a free-standing (101) film of 6 cation layers cut from tetragonal (P42/nmc) HfO2, indexed on a 3.6 × 3.6 × 5.2 Å cell, 1×2 cell, bare, doped with 2 Y for Hf and 1 O vacancy per 89 Å² cell, dopants in the second cation layer by PBEsol on r²SCAN+rVV10 geometries (remark: not checked against measurements; the doped film is only metastable) -> solution energy relative to bixbyite Y₂O₃ and monoclinic HfO₂ -0.754 eV per Y, change in vacuum-level offset upon doping (face nearer the dopants minus far face) -0.34 eV
a free-standing (101) film of 6 cation layers cut from tetragonal (P42/nmc) ZrO2, indexed on a 3.6 × 3.6 × 5.2 Å cell, 1×2 cell, bare, doped with 2 Y for Zr and 1 O vacancy per 91 Å² cell, dopants in the second cation layer by PBEsol on r²SCAN+rVV10 geometries (remark: not checked against measurements) -> solution energy relative to bixbyite Y₂O₃ and monoclinic ZrO₂ -0.565 eV per Y, change in vacuum-level offset upon doping (face nearer the dopants minus far face) -0.49 eV
a free-standing (001) film of 6 cation layers cut from polar orthorhombic (Pca21) Hf0.5Zr0.5O2, polar axis c, Hf and Zr in alternate planes, 1×2 cell, with 2 × (OH⁻ added on the positive face and H⁺ added on the negative face), doped with 2 Y for Hf and 1 O vacancy per 53 Å² cell, dopants in the outermost cation layer at the polarization's positive face by one-shot HSE06 on r²SCAN+rVV10 orbitals and geometries (remark: not checked against measurements; includes a lasting rearrangement of the host) -> solution energy relative to bixbyite Y₂O₃ and monoclinic HfO₂ -0.267 eV per Y